* ZnCo₃ (110) (P4/mmm), slab thickness = 7.1 Å: DFT-HSE06 (remark: doubtful: the cells may be in different spin or electronic states, so their differences needn't come from the stated change) net magnetization 1.39 μB per atom
* SnMnAg₂Br₆ (R-3): DFT-PBEsol net magnetization 0.50 μB per atom
* Pt₂Co₃Fe₃ (Fmmm): DFT-PBEsol net magnetization 1.70 μB per atom
* NiPt₄Fe₄ (110) (I4/mmm), slab thickness = 11.4 Å: HISS (remark: doubtful: the run may have ended in a false, metastable or unconverged electronic or spin state) net magnetization 1.76 μB per atom
* RuCaO₃ (11-20) (R-3c), slab thickness = 5.5 Å: HSE12 (remark: doubtful: the run may have ended in a false, metastable or unconverged electronic or spin state) net magnetization 0.00 μB per atom
* PtCuNi₂Co (C2): DFT-PBEsol net magnetization 0.61 μB per atom
* Ru₅Mn (P2/m): DFT-r2SCAN net magnetization 0.27 μB per atom
* AlCrF₆ (R-3): PBEsol+SOC net magnetization 0.38 μB per atom
* Ni3PdCu (Cmcm): DFT-HSE06 net magnetization 0.59 μB per atom
* Cu₃CoMo₄Nb₄Ti₄ (P-43m): HISS net magnetization 0.13 μB per atom
* Rh₂SrO₆ (11-20) (P-31m), slab thickness = 5.2 Å: DFT-r2SCAN net magnetization 0.00 μB per atom
* Zr₄GeC₂As, (11-20) slab, ~8 Å thick, outermost Zr replaced by Ti: DFT-r2SCAN net magnetization 0.09 μB per atom
* IrK₂Cl₂Br₄ (001) (C2/m), slab thickness = 17.5 Å: TASK net magnetization 0.11 μB per atom
* Ga₄Ru₅Mn (P4/mmm): r2SCAN+rVV10 net magnetization 0.20 μB per atom
* perovskite CrCaO₃: optPBE-vdW (remark: not the ground state) net magnetization 0.40 μB per atom
* NaLi2CrO4 (I-42m), (100) surface, 10.0 Å film: DFT-HSE06 net magnetization 0.12 μB per atom
* SnMn (10-11) (P6/mmm), slab thickness = 10.6 Å: DFT-HSE06 net magnetization 1.86 μB per atom
* GaCo₄Sc₅ (110) (P4/mmm), slab thickness = 4.4 Å: HSEsol net magnetization 0.35 μB per atom
* CuCo₂Ti₃ (110) (P4/mmm), slab thickness = 4.2 Å: DFT (LDA) net magnetization 0.00 μB per atom
* Ag₂PrLaO₅ (Cm): r2SCAN+SOC net magnetization 0.14 μB per atom
* CuPt₆Co₄Fe (Pmm2): DFT-PBEsol net magnetization 1.05 μB per atom
* MnSc₂Ge₂ (100) (P4/mbm), slab thickness = 9.8 Å: r2SCAN+rVV10 (remark: not the ground state) net magnetization 0.82 μB per atom
* RhFe₂Cr (I4/mmm): BLYP+SOC (remark: doubtful: the run may have ended in a false, metastable or unconverged electronic or spin state) net magnetization 0.00 μB per atom
* Ni₈Ti (I4/mmm): PBEsol+SOC net magnetization 0.21 μB per atom
* Ga₄Co₃Mn (110) (P4/mmm), slab thickness = 3.9 Å: HSEsol net magnetization 1.13 μB per atom
* VSmO₄ (I4₁/a): DFT-PBEsol net magnetization 0.83 μB per atom
* FeLaSrBaO₆ (F-43m): PBEsol+SOC (remark: not the ground state) net magnetization 0.30 μB per atom
* fergusonite TaGdO₄ (010) (C2/c), slab thickness = 11.0 Å: DFT-PBEsol net magnetization 1.17 μB per atom
* BaCoSi (P4/nmm): DFT-PBEsol (remark: doubtful) net magnetization 0.06 μB per atom
* Pd₂CoFe (100) (I4/mmm), slab thickness = 7.5 Å: TASK net magnetization 1.52 μB per atom
* NiPd₅ (10-10) (R32), slab thickness = 5.4 Å: vdW-DF2 net magnetization 0.47 μB per atom
* double perovskite NiMnIn₂O₆ (010), slab thickness = 5.3 Å: DFT-HSE06 (remark: doubtful: two programs disagree under PBEsol) net magnetization 0.50 μB per atom